Simulation summary

formula  space group  functional  E_form [eV per atom]
Mg5Te4Se  I-4  r2SCAN+rVV10  -1.11
La3BiSe6  Pnnm  r2SCAN+rVV10  -1.87
Y4As3  R-3m  r2SCAN+rVV10  -1.51
Nb6Cu7  R-3m  DFT (r2SCAN)  0.02
Ca8Ge7AsO24  P-1  r2SCANh  -2.40
Ba8HgNi7F32  P1  r2SCAN+U  -3.22
Th2C2Te  C2/m  hybrid DFT (HSE06)  -0.88
Fe7Ti3O15  Cc  DFT (r2SCAN)  -2.20
ZrSi2O6  C2/c  hybrid DFT (HSE06)  -3.12
GdWO4Br  P-1  DFT (r2SCAN)  -2.71
lithiotantite (LiTa3O8)  -  hybrid DFT (HSE06)  -2.89
PbMg7Al8O8N8  P1  hybrid DFT (HSE06)  -1.93
Nd4O4Se3  Amm2  r2SCAN+rVV10  -3.06
SrY2Se3  P-3m1  DFT (r2SCAN)  -2.12
BaMg2Si2O7  C2/c  DFT (r2SCAN)  -3.15
Tm2Ni4Ga3  Cmce  DFT (r2SCAN)  -0.58